GGA-PBE predicts that ordered In₀.₅Ga₀.₅Te (space group I222, No. 23) (at p = 4 GPa) has a calculated band gap of 0.00 eV.
HSE06@PBE gives a sheet of WSe2 a calculated band gap of 2.00 eV.
rSCAN predicts that ordered Hf₀.₅Zr₀.₅GeSi (space group C2, No. 5) (in the HfTiGe₂Si₂ lattice) has a calculated band gap of 0.00 eV.
GGA-PBE gives YScInN₃ (space group I4mm, No. 107) a calculated band gap of 0.68 eV.